Within r2SCAN, tetragonal ScAlP₂ (space group P4/mmm, #123) is found to have a volume of 17.7 Å3/atom.
Within LDA, tetragonal CsNaMgSe₂ (space group P4̄m2, #115) is found to have a calculated E_gap of 1.33 eV.
trigonal Bi₃Te₂Se (space group P3m1, #156) (-2.4% biaxial (0001) strain at constant perpendicular cell length) was studied in PBE+D3(BJ), where its E_strain equals 12.64 meV atom⁻¹ and its average in-plane stress (σxx + σyy)/2 (tensile > 0) equals -2.766 GPa.
tetragonal ZrTiSe₄ (space group P4̄m2, #115) was studied in PBEsol (remark: doubtful), where its N(E) within ~0.2 eV of EF equals 0.128 states/eV per atom.